DFT results

When Y3Ir2PdIn2Sn (Amm2) is calculated with DFT-r2SCAN, the modulus of the indium nuclear quadrupole coupling e²Qq/h is 68.3 MHz, the maximum indium nuclear quadrupole resonance (NQR) frequency is 10.5 MHz, the EFG Vzz (Sn) is -7.78 ×10²¹ V/m² and the electric field gradient asymmetry η at the tin nucleus is 0.54.
When YAuSe2 (Ima2) is calculated with DFT-r2SCAN, the bulk modulus is 52 GPa.
When BaZnMnF7 (P21/c) is calculated with r2SCAN+U, the elastic constant C44 is 31.1 GPa, the elastic constant C55 is 30.1 GPa, the elastic constant C66 is 28.2 GPa, the elastic constant C15 is 8.3 GPa, the elastic constant C25 is -6.7 GPa and the elastic constant C35 is 8.5 GPa.
We ran DFT-r2SCAN on AgCuSnF6 (P-31c) and found that its average Bader volume per Ag atom is 20.8 Å³, its average Bader volume per Cu atom is 13.0 Å³, its average Bader volume per Sn atom is 9.6 Å³ and its average Bader volume per F atom is 15.2 Å³.
We ran r2SCAN+rVV10 on Tl2GeS3 (P-1) and found that its EFG Vzz (Ge) is -6.90 ×10²¹ V/m², its electric field gradient asymmetry η at the germanium nucleus is 0.97, its modulus of the germanium nuclear quadrupole coupling e²Qq/h is 32.7 MHz and its maximum germanium nuclear quadrupole resonance (NQR) frequency is 5.01 MHz.
We ran DFT-r2SCAN on ZrTi2AgC (P4/mmm) and found that its unscreened plasma frequency is 3.11 eV, its root-mean-square Fermi velocity is 3.36 ×10⁵ m/s, its resistivity–mean free path product (ρλ) is 18.0 ×10⁻¹⁶ Ω m², its smallest principal plasma frequency is 3.03 eV, its Drude plasma energy (maximum over directions) is 3.26 eV and its resistivity scaling figure of merit ρλ for the best axis is 17.5 ×10⁻¹⁶ Ω m².
We ran DFT-r2SCAN on TbTi2Ga4 (I4/mmm) and found that its average Bader volume per Tb atom is 17.4 Å³, its average Bader volume per Ti atom is 12.5 Å³ and its average Bader volume per Ga atom is 20.4 Å³.
When C20H22F4I2N4O2 (P-1) is calculated with r2SCAN+rVV10, the hole effective mass at 12° from the normal to the bc plane is 4.7 m_0 and the hole effective mass at 12° from the b axis is 5.9 m_0.